DFT results

formula	case	functional	remark	contact hyperfine parameter for O-17 [MHz]	¹⁷O hyperfine principal value (smallest in magnitude) [MHz]	intermediate-magnitude principal value of the ¹⁷O hyperfine tensor [MHz]	principal ¹⁷O hyperfine coupling constant of largest magnitude [MHz]
low-density amorphous structure of InGaZnO4 at 4.75 grams per cubic centimetre	O atom (neighbours In at 2.07 Å (which has 5 O), In at 2.09 Å (4 O), In at 2.17 Å (5 O); 2.3 Å from the defect) at an O vacancy (charge +1; the missing O was bonded to 3 In; nearest metals In at 1.8 Å, In at 2.0 Å, In at 2.2 Å, Zn at 3.2 Å and Zn at 3.4 Å)	HSE06 on r2SCAN geometries	not checked against measurements; a learned potential made the glass; this form is never the stable one in HSE06	-44.0	-28.1	-28.7	-75.2